Calculated properties

- Na2PtS2 in Cmc2_1, orthorhombic: r2SCAN, of the electrons alone birefringence 0.813
- Br2Mg9Se8 in R-3m, rhombohedral: r2SCAN, of the electrons alone, at long wavelengths birefringence 0.086, refractive index 2.267
- CsYHgSe3 in Cmcm: r2SCAN, of the electrons alone, at long wavelengths birefringence 0.436, refractive index 2.370
- Ga2Se6TlV in P1, triclinic: r2SCAN, of the electrons alone birefringence 0.276, refractive index 3.013
- M'-O4TaY in P2/c, monoclinic: HSE06, of the electrons alone, at long wavelengths birefringence 0.083, refractive index 2.018
- CsCl-type ITl: r2SCAN, of the electrons alone birefringence 0.000, refractive index 2.542; vs experimental value: refractive index = 2.78 (cubic, at 589 nm)
- Cs3Sc3Hf2S10 in Cm: r2SCAN, of the electrons alone, at long wavelengths birefringence 0.454, refractive index 2.257
- AsSe2Tl in R-3m, rhombohedral: r2SCAN, of the electrons alone, at long wavelengths birefringence 0.010, refractive index 4.890
- Cl4IrNbO2 in C2/m, monoclinic: r2SCAN, of the electrons alone birefringence 0.609, refractive index 2.406
- LaTe2O5Cl in P-1: r2SCAN, of the electrons alone, at long wavelengths birefringence 0.207, refractive index 2.055
- defect chalcopyrite Al2HgS4: r2SCAN, of the electrons alone, at long wavelengths birefringence 0.083, refractive index 2.307
- sillimanite (Al2SiO5) in Pnma: HSE06, of the electrons alone, at long wavelengths birefringence 0.019, refractive index 1.641; vs experimental value: size of the birefringence = 0.021 (sillimanite, single crystal, at 589 nm, maximum birefringence), refractive index = 1.66 (sillimanite, at 589 nm)